substitutional F at the O site in a-InGaZnO with In:Ga:Zn = 2:1:1, O site with Zn–O = 1.98 Å and In–O = 2.07, 2.15, 2.28 Å before defect formation; DD-PBE0 (remark: a learned potential made the glass; not checked against measurements; one site in one model); Fermi level, counted upwards from the conduction band minimum, at which the ion takes two electrons and parts into a neutral O vacancy and a distant ion (charge +1): 0.15 eV
tetragonal SrTiO3 (I4/mcm), Os on Ti's site, charge +2, spin 1, about C1 symmetry, nucleus: Os with 6 O at 1.87 to 1.96 Å, part of the defect and with the most spin; DD-PBE0 on HSE06 geometries (remark: some of the distortion may be the host's own); net spin on the atom (in its Voronoi cell): 1.206 electrons
amorphous Ga-Zn oxide (Ga:Zn = 1:2), O atom (bonded to 4 Zn at 1.90 to 1.98 Å), defect-free, quenched sample 7; LAK on r2SCAN geometries (remark: such values missed their lab check; a learned potential made the glass); quadrupole coupling C_Q of ¹⁷O: 1.83 MHz
fluorinated m-ZrO2(-111) with 18.0 F/nm², reaction Zr(NH3)2* + 4 F* → Zr vacancy + ZrF4(NH3)2(g) at a top Zr atom (originally bonded to 6 F; already out on the surface, 6.4 Å from its lattice site), rebuilt surface structure, A_cell = 1.33 nm²; HSE06-D3(BJ)//r2SCAN+rVV10 (remark: not checked against measurements; the last uptake includes an O atom's return to its site; the surface has many rebuilt forms, and lower ones may exist; the surface is metastable, as it has a lower form); desorption energy of the etch product: 3.57 eV
otherwise hydrogen-covered silicon (111) face, band of the bend of SiH bonded to two Cl and Si (2 modes per cell) at the reacting site after the step SiHCl3(g) → SiHCl2* + Cl* (at two neighbouring top atoms (bare Si and bare Si)), 1.2 nm² surface cell; rev-vdW-DF2 (remark: not checked against measurements; the product may have lower forms); infrared intensity (per cell, field normal to the surface): 52 km/mol
amorphous Si2N2O surface with 1.7 NH2/nm², 3.4 OH/nm² and 3.4 NH/nm², etch step (*NH)(*O)SiF2 + HF(g) → (*NH)SiF3 + *OH (HF breaking the Si-O back bond; once the site has reacted with 1 HF), at the Si initially bonded to F at 1.58 and 1.60 Å, O at 1.62 Å and N at 1.68 Å, breaking its 1.62 Å bond, 1.18 nm² cell; HSE06-D3(BJ)//r2SCAN+rVV10 (remark: r2SCAN+rVV10 missed its lab check on barriers; a higher saddle may lie on the way; its edge-sharing tetrahedra may be unusually reactive; one patch of a glass that a learned potential made; one site of one small amorphous model; the surface is metastable, as it has a lower form); activation barrier (from the adsorbed state): 2.00 eV; transition-state energy (relative to the separated reactants): 1.04 eV; reverse barrier: 1.17 eV
ZrAl3 (zirconium trialuminide) (No. 139), D0₂₃ type, tensile loading in the [100] direction under uniaxial stress; DFT-PBEsol (remark: not checked against measurements; in r2SCAN an instability sets in before the peak); engineering tensile strain at the peak stress: 20 %
clean β-Si3N4(0001) slab, F atom (bonded to Si of the surface; F-surface Si 1.58 Å) of reacted SF6 (split into F2S (on N) and 4 × F (on Si)), surface coverage 0.67 nm⁻²; PBEsol ΔSCF on r2SCAN+rVV10 geometries (remark: its lab check passed, but had no case like this; the surface is metastable, as it has a lower form; other products may be lower); core-level F 1s binding energy (from the vacuum level of the adsorbate-free surface, calibrated to one measured line): 691.27 eV